Computed values

m-zirconium oxide, defect pair of germanium replacing zirconium and carbon replacing oxygen (Ge_Zr–C_O), charge -1, spin 1/2, on the O site with 4 Zr at a mean 2.21 Å, about C1 symmetry, nucleus: Zr with 6 O at 2.07 to 2.29 Å and 1 C at 2.50 Å, 2.5 Å from the atom with the most spin by HSE06 hybrid DFT (remark: this charge is never the stable one; the isotropic part lacks core polarization) => ⁹¹Zr anisotropic hyperfine coupling constant b (A∥ = a + 2b) -2.17 MHz